{"formula": "Hf0.25Zr0.75O2 in the tetragonal P42/nmc structure with Gd replacing 6.25% of the cations, charge-balanced by vacancies on 1.56% of the O sites", "case": "stress-free, Zr23Hf7Gd2O63 SQS supercell, one configuration", "xc": "r2SCAN+rVV10", "effective coordination number of O": 3.4, "mean bond length of O [Å]": 2.159}
{"formula": "La/Ta-codoped ZrO2 in the antipolar Pbca phase, 6.25 cation% La and 6.25 cation% Ta", "case": "in-plane cell vectors of the polar phase's (001) plane scaled by -2% biaxial strain, own orientation of lowest energy, one special quasi-random Zr28La2Ta2O64 cell", "xc": "r2SCAN+rVV10", "effective coordination number of O": 3.3, "mean bond length of O [Å]": 2.146}